| compound | symmetry | system | method | result |
|---|---|---|---|---|
| triclinic Ca₂MgAl₂Se₆ | P1, #1 | - | r²SCAN | E_f -1.4 eV/atom |
| tetragonal Cs₂NaAuO | P4/mmm, #123 | - | HSE | E_f -0.7 eV/atom |
| rhombohedral ZnAlPSe | R3m, #160 | +1.6% (0001) biaxial strain | HSE | computed min. direct gap 2.950 eV |
| Ni3In | P63/mmc | - | DFT-LDA | atomic volume 12 Å³ per atom |
| rhombohedral sodium yttrium sulfide | R-3m, #166 | - | mBEEF | E_f -2.1 eV/atom |
| orthorhombic LuInSe₂ | Amm2, #38 | - | r²SCAN | B_0 53 GPa |
| trigonal NaTlS | P3m1, #156 | - | N12 | atomic volume 28 Å³ per atom |
| trigonal MgHgZn₂Te₄ | P3m1, #156 | -3% (0001) biaxial strain | PET-OMat-S (machine-learned potential) | atomic volume 31 Å³ per atom |
| tetragonal Mg₅PdIn | P4/mmm, #123 | - | r2SCAN-L | DOS within ~0.2 eV of E_F 0.334 states/eV per atom |
| MgSr2Sb2 | P-3m1 | - | GGA-PBEsol | E_f -0.7 eV/atom |
| tetragonal CoNiCu | I4mm, #107 | - | OFR2 | atomic volume 11 Å³ per atom |
| orthorhombic MoIr | Amm2, #38 | - | GGA-PBEsol | E_f -0.2 eV/atom |